In$_{2}$O$_{8}$TaV in Amm2, No. 38
functional: GGA-PBEsol
mixing energy relative to InVO$_{4}$ and InTaO$_{4}$ in the Cmcm structure: 7.595 meV per atom
reciprocal of the direction-averaged inverse hole effective mass: 1.671 m_e